Task: estimate the r2SCAN meta-GGA result for CuZnGaSe3 in Cm, #8.
Answer: phonon cutoff frequency 278 cm⁻¹, highest zone-centre LO frequency 278 cm⁻¹, ⟨ωph⟩ 154 cm⁻¹, Debye temperature from the mean phonon frequency 296 K, largest phonon band gap 7 cm⁻¹ and zero-point energy 28.7 meV per atom

Task: estimate the r2SCAN meta-GGA result for Sc2TeSe in R3m, #160.
Answer: atomic volume 22.7 Å3/atom

Task: estimate the DFT (PBEsol) result for Zr2Fe3Si in P63/mmc, #194.
Answer: ρ (I ∥ a) at 300 K 45 micro-ohm cm and ρ (I ∥ c) at 300 K 25 micro-ohm cm

Task: estimate the r2SCAN meta-GGA result for ZnInCrSe4 in Imma.
Answer: one-dimensional r.m.s. amplitude of vibration of zinc atoms at 0 K 0.048 Å, one-dimensional r.m.s. amplitude of vibration of indium atoms at 0 K 0.041 Å, one-dimensional r.m.s. amplitude of vibration of chromium atoms at 0 K 0.043 Å and one-dimensional r.m.s. amplitude of vibration of selenium atoms at 0 K 0.041 Å